Calculations on interstitial Mo diffusion in TaN [P-62m, hexagonal] with r²SCAN (remark: not checked against measurements; may not be converged with the cell's size; a lower path may be missing) yield a solution energy at the highest saddle (against bulk Mo) of 11.61 eV.
Calculations on interstitial Mg diffusion in MoSi2 [I4/mmm, tetragonal] with r²SCAN (remark: not checked against measurements; may not be converged with the cell's size) yield a solution energy at the highest saddle (against bulk Mg) of 7.76 eV.
Calculations on interstitial Ir diffusion in Ti [P63/mmc, hexagonal] with optB86b-vdW on r2SCAN geometries (remark: not checked against measurements) yield a solution energy at the highest saddle (against bulk Ir) of 0.59 eV.
With r²SCAN, we obtain for interstitial Pd diffusion in W [Pm-3n, cubic] (remark: not checked against measurements) a solution energy at the highest saddle (against bulk Pd) of 8.02 eV.
Calculations on Zn migration by the interstitial mechanism in Zr [P63/mmc] with RPBE on r2SCAN geometries (remark: not checked against measurements; a lower path may be missing) yield a solution energy at the highest saddle (against bulk Zn) of 2.03 eV.
With optB86b-vdW on r2SCAN geometries, we obtain for interstitial Pt diffusion in ZrB2 [P6/mmm, hexagonal] (remark: not checked against measurements; may not be converged with the cell's size; a lower path may be missing) a solution energy at the highest saddle (against bulk Pt) of 11.56 eV.
With r²SCAN, we obtain for Li migration by the interstitial mechanism in TiB2 [P6/mmm] (remark: not checked against measurements; may not be converged with the cell's size) a solution energy at the highest saddle (against bulk Li) of 6.75 eV.